DFT results

At the r²SCAN level, the N$_\text{i}$–N$_\text{i}$ complex in wurtzite GaN (P6$_3$mc, no. 186) (charge-state-specific ground-state geometry) (remark: not checked against measurements) shows an algebraically smallest eigenvalue of P$_{ij}$, the elastic dipole tensor, in the +2 charge state with E$_F$ at the valence-band edge (positive if the crystal expands) of 10.0 eV, an intermediate principal value of the elastic dipole tensor (positive = expansive) for charge state +2, Fermi level at the VBM of 24.0 eV and a largest principal value of the elastic dipole tensor in charge state +2 with the Fermi level at the VBM (positive for lattice expansion) of 44.7 eV.
According to DD-r²SCAN, the V$_\text{Zn}$–N$_\text{O}$ complex in B4 ZnO (charge-state-specific ground-state geometry) (remark: not checked against measurements) has an algebraically smallest eigenvalue of P$_{ij}$, the elastic dipole tensor, in the -2 charge state with E$_F$ at the valence-band edge (positive if the crystal expands) of 1.2 eV, an intermediate principal value of the elastic dipole tensor (positive = expansive) for charge state -2, Fermi level at the VBM of 3.3 eV and a largest principal value of the elastic dipole tensor in charge state -2 with the Fermi level at the VBM (positive for lattice expansion) of 3.4 eV.
According to DD-r²SCAN, a Ca$_\text{Hf}$ center in monoclinic HfO$_2$ (charge-state-specific ground-state geometry) (remark: a doubtful state; not checked against measurements) has a P$_{min}$ (q = 0), lowest principal value of the elastic dipole tensor P$_{ij}$ (P > 0 for expansion) of 0.6 eV, a P$_2$ (q = 0), elastic dipole tensor eigenvalue with P$_1$ ≤ P$_2$ ≤ P$_3$ (positive for expansion) of 9.8 eV and a largest principal value of the elastic dipole tensor in charge state 0 (positive for lattice expansion) of 17.9 eV.
According to r²SCAN, the C$_\text{i}$–C$_\text{i}$ complex in cubic diamond (C) (charge-state-specific ground-state geometry) has an algebraically smallest eigenvalue of P$_{ij}$, the elastic dipole tensor, in the -1 charge state with E$_F$ at the valence-band edge (positive if the crystal expands) of 31.6 eV, an intermediate principal value of the elastic dipole tensor (positive = expansive) for charge state -1, Fermi level at the VBM of 58.2 eV and a largest principal value of the elastic dipole tensor in charge state -1 with the Fermi level at the VBM (positive for lattice expansion) of 90.2 eV.
According to DD-r²SCAN, the V$_\text{Ga}$–Sn$_\text{Ga}$ complex in β-Ga$_2$O$_3$ (charge-state-specific ground-state geometry) (remark: the supercell may bias an open shell's anisotropy; not checked against measurements) has a P$_{min}$ (q = 0), lowest principal value of the elastic dipole tensor P$_{ij}$ (P > 0 for expansion) of -4.3 eV, a P$_2$ (q = 0), elastic dipole tensor eigenvalue with P$_1$ ≤ P$_2$ ≤ P$_3$ (positive for expansion) of 2.1 eV and a largest principal value of the elastic dipole tensor in charge state 0 (positive for lattice expansion) of 10.6 eV.
According to r²SCAN, the H$_\text{i}$–N$_\text{O}$ complex in bixbyite In$_2$O$_3$ (charge-state-specific ground-state geometry) (remark: not checked against measurements) has a P$_{min}$ (q = 0), lowest principal value of the elastic dipole tensor P$_{ij}$ (P > 0 for expansion) of 2.7 eV, a P$_2$ (q = 0), elastic dipole tensor eigenvalue with P$_1$ ≤ P$_2$ ≤ P$_3$ (positive for expansion) of 3.8 eV and a largest principal value of the elastic dipole tensor in charge state 0 (positive for lattice expansion) of 4.8 eV.
At the r²SCAN level, a Mn$_\text{Hf}$ center in ordered Hf$_{0.5}$Zr$_{0.5}$O$_2$ (Pc, no. 7) (ordered alloy, ground-state structure in each charge state) (remark: the supercell may bias an open shell's anisotropy; not checked against measurements) shows an algebraically smallest eigenvalue of P$_{ij}$, the elastic dipole tensor, in the -2 charge state with E$_F$ at the valence-band edge (positive if the crystal expands) of 1.4 eV, an intermediate principal value of the elastic dipole tensor (positive = expansive) for charge state -2, Fermi level at the VBM of 8.3 eV and a largest principal value of the elastic dipole tensor in charge state -2 with the Fermi level at the VBM (positive for lattice expansion) of 8.5 eV.
According to r²SCAN, a vacancy of N next to interstitial H in wurtzite AlN (P63mc) (in its lowest form at each charge) (remark: not checked against measurements) has an algebraically smallest eigenvalue of P$_{ij}$, the elastic dipole tensor, in the -1 charge state with E$_F$ at the valence-band edge (positive if the crystal expands) of -0.9 eV, an intermediate principal value of the elastic dipole tensor (positive = expansive) for charge state -1, Fermi level at the VBM of 3.8 eV and a largest principal value of the elastic dipole tensor in charge state -1 with the Fermi level at the VBM (positive for lattice expansion) of 8.0 eV.
According to PBEsol, interstitial Ru in 4H-SiC (P63mc) (in the lowest form on its migration path) (remark: a rival form or path lies close; not checked against measurements) has an algebraically smallest eigenvalue of P$_{ij}$, the elastic dipole tensor, in the +2 charge state with E$_F$ at the valence-band edge (positive if the crystal expands) of 4.8 eV, an intermediate principal value of the elastic dipole tensor (positive = expansive) for charge state +2, Fermi level at the VBM of 21.1 eV and a largest principal value of the elastic dipole tensor in charge state +2 with the Fermi level at the VBM (positive for lattice expansion) of 21.1 eV.
At the HSE06 level, a Ti$_\text{i}$ center in β-Si$_3$N$_4$ (charge-state-specific ground-state geometry) (remark: the supercell may bias an open shell's anisotropy; not checked against measurements) shows an algebraically smallest eigenvalue of P$_{ij}$, the elastic dipole tensor, in the +1 charge state with E$_F$ at the valence-band edge (positive if the crystal expands) of 4.2 eV, an intermediate principal value of the elastic dipole tensor (positive = expansive) for charge state +1, Fermi level at the VBM of 4.5 eV and a largest principal value of the elastic dipole tensor in charge state +1 with the Fermi level at the VBM (positive for lattice expansion) of 4.5 eV.
According to RPBE, a Ge$_\text{Ni}$ center in MnP-type NiSi (Pnma, no. 62) (remark: not checked against measurements) has a lowest principal value of the force dipole tensor (positive when it dilates the crystal) of 7.3 eV, an intermediate principal elastic dipole component (sign convention: positive = expansive) of 9.9 eV and an elastic dipole tensor, max. principal value (> 0 for expansion) of 13.8 eV.
According to DD-r²SCAN, a Hf$_\text{Mg}$ center in periclase (MgO) (charge-state-specific ground-state geometry) (remark: the supercell may bias an open shell's anisotropy; not checked against measurements) has a P$_{min}$ (q = 0), lowest principal value of the elastic dipole tensor P$_{ij}$ (P > 0 for expansion) of 8.4 eV, a P$_2$ (q = 0), elastic dipole tensor eigenvalue with P$_1$ ≤ P$_2$ ≤ P$_3$ (positive for expansion) of 10.0 eV and a largest principal value of the elastic dipole tensor in charge state 0 (positive for lattice expansion) of 14.4 eV.
At the DD-r²SCAN level, the V$_\text{As}$–V$_\text{Al}$ complex in zinc-blende AlAs (F$\bar{4}$3m, no. 216) (charge-state-specific ground-state geometry) (remark: not checked against measurements) shows an algebraically smallest eigenvalue of P$_{ij}$, the elastic dipole tensor, in the -2 charge state with E$_F$ at the valence-band edge (positive if the crystal expands) of -14.0 eV, an intermediate principal value of the elastic dipole tensor (positive = expansive) for charge state -2, Fermi level at the VBM of -14.0 eV and a largest principal value of the elastic dipole tensor in charge state -2 with the Fermi level at the VBM (positive for lattice expansion) of -8.9 eV.
At the r²SCAN level, a H$_\text{i}$ center in zinc-blende CdTe (F$\bar{4}$3m, no. 216) (charge-state-specific ground-state geometry) (remark: not checked against measurements) shows an algebraically smallest eigenvalue of P$_{ij}$, the elastic dipole tensor, in the -1 charge state with E$_F$ at the valence-band edge (positive if the crystal expands) of -1.7 eV, an intermediate principal value of the elastic dipole tensor (positive = expansive) for charge state -1, Fermi level at the VBM of 0.0 eV and a largest principal value of the elastic dipole tensor in charge state -1 with the Fermi level at the VBM (positive for lattice expansion) of 1.1 eV.
According to HSE06, a Ru$_\text{Ga}$ center in CuAu-I ordered In$_{0.5}$Ga$_{0.5}$As (ordered alloy, ground-state structure in each charge state) (remark: not checked against measurements) has a P$_{min}$ (q = 0), lowest principal value of the elastic dipole tensor P$_{ij}$ (P > 0 for expansion) of -4.4 eV, a P$_2$ (q = 0), elastic dipole tensor eigenvalue with P$_1$ ≤ P$_2$ ≤ P$_3$ (positive for expansion) of -3.7 eV and a largest principal value of the elastic dipole tensor in charge state 0 (positive for lattice expansion) of 2.1 eV.
According to HSE06, an As$_\text{i}$ center in zinc-blende GaP (F$\bar{4}$3m, no. 216) (lowest-energy structure on the migration pathway) (remark: a rival form or path lies close; not checked against measurements) has an algebraically smallest eigenvalue of P$_{ij}$, the elastic dipole tensor, in the -1 charge state with E$_F$ at the valence-band edge (positive if the crystal expands) of 10.4 eV, an intermediate principal value of the elastic dipole tensor (positive = expansive) for charge state -1, Fermi level at the VBM of 13.5 eV and a largest principal value of the elastic dipole tensor in charge state -1 with the Fermi level at the VBM (positive for lattice expansion) of 20.5 eV.